Simulation summary

[PBEsol on r²SCAN geometries] Be on W's site in amorphous W36Si14N50, mean over sites (remark: not checked against measurements; a learned potential made the glass; other atoms move most in some hops; sites were chosen for an easy hop of the host's atom): barrier to hop into a neighbouring W vacancy = 0.77 eV
[rev-vdW-DF2//r²SCAN+rVV10] pristine bixbyite Y2O3(111) surface, ligand transfer O* + COF2 → O-COF* + F*, which hands F to a top Y atom (originally bonded to 5 O), 1.94 nm² slab cell (remark: not checked against measurements; a halogen has also taken the site of a surface O; the ligand ends on another atom): reaction energy (from the separated reactants to the product, at the best site found) = -3.94 eV